Computed values

According to r2SCAN, CuNaRbF6 in Ima2 has a modulus of the sodium nuclear quadrupole coupling e²Qq/h of 5.29 MHz, a highest NQR transition frequency for Na of 2.71 MHz, an electric field gradient Vzz at Cu of -2.24 ×10²¹ V/m², a η of the EFG at Cu of 0.05, a modulus of the copper nuclear quadrupole coupling e²Qq/h of 11.9 MHz and a highest NQR transition frequency for Cu of 5.96 MHz.